First-principles data

Measurements on ZnTe (F-43m) find a formation enthalpy of -28.1 kcal/mol (298 K). Calculations on orthorhombic ZnTe in Pmmn with DFT-PBEsol yield an E_form of -0.31 eV/atom.

Calculations on hexagonal Zn3Co2Hf3 in P-62m with DFT-HSE06 (remark: doubtful: it includes the strain energy of another functional's geometry) yield an E_form of -0.16 eV/atom.

Calculations on tetragonal MnLiAgAsTe4 in I-4 with DFT-PBEsol yield an E_form of -0.10 eV/atom.

Calculations on monoclinic Sc8Te11Se in C2 with MACE-MPA-0 (machine-learned potential) yield an E_form of -1.29 eV/atom.

With rVV10, we obtain for a nanosheet of monoclinic TiZrSe2Te2 in Pm (1 ML) an E_form of -0.84 eV/atom.

Calculations on Ti6Bi2P in P-62m with DFT-HSE06 (remark: doubtful: it includes the strain energy of another functional's geometry) yield an E_form of -0.59 eV/atom.

With DFT-PBEsol, we obtain for tetragonal Ni2SrP2 in I4/mmm an E_form of -0.86 eV/atom.

Calculations on orthorhombic Mg2SrAsP in Cmmm with DFT (LDA) (remark: doubtful: it includes the strain energy of another functional's geometry) yield an E_form of -0.87 eV/atom.

With MACE-MPA-0 (machine-learned potential), we obtain for rhombohedral PuSrO4 in R-3m an E_form of -2.95 eV/atom.

Calculations on tetragonal CoFe5Mn2 in I4mm with DFT-r2SCAN (remark: doubtful) yield an E_form of 0.05 eV/atom.

With r2SCAN+D3(BJ)+SOC, we obtain for a nanosheet of monoclinic TaHf2S5Te in Cm (1 ML) (remark: doubtful: it includes the strain energy of another functional's geometry) an E_form of -1.41 eV/atom.

Calculations on trigonal InAgAu2Sb in P3m1 with DFT-PBEsol yield an E_form of -0.02 eV/atom.

Calculations on CrB4 in Pnnm with OFR2 yield an E_form of -0.30 eV/atom.

Calculations on rhombohedral AuCo2Sc4 in R-3m with r2SCAN+rVV10 yield an E_form of -0.33 eV/atom.

Calculations on cubic Ni6BSn2 in Fm-3m with DFT-r2SCAN yield an E_form of -0.19 eV/atom.

With vdW-DF-cx, we obtain for tetragonal ZnBeTe2 in I-42d (remark: doubtful: it includes the strain energy of another functional's geometry) an E_form of -0.37 eV/atom.

With rev-vdW-DF2, we obtain for orthorhombic SnTiTe4 in Cmc21 an E_form of -0.39 eV/atom.

Calculations on hexagonal NiSrO3 with DFT (LDA) (remark: doubtful: it includes the strain energy of another functional's geometry) yield an E_form of -2.05 eV/atom.

With SOGGA, we obtain for orthorhombic Pd3AgCa3Sr in Pmm2 (remark: doubtful: it includes the strain energy of another functional's geometry) an E_form of -0.42 eV/atom.

Calculations on triclinic Ti3Se2S3Te in P1 with BEEF-vdW yield an E_form of -1.16 eV/atom.

Calculations on orthorhombic Pb4Ca2Te2Se3S in Pmmm with DFT-HSE06 yield an E_form of -1.02 eV/atom.

With SevenNet-0 (machine-learned potential), we obtain for monoclinic Zn4Mg4TeSSe6 in Cm an E_form of -0.95 eV/atom.

With GAM, we obtain for ε-Al8Fe5 (remark: doubtful: it includes the strain energy of another functional's geometry) an E_form of -0.20 eV/atom.

Calculations on InGa3As2Sb2 in Cmm2 with DFT-HSE06 yield an E_form of -0.30 eV/atom.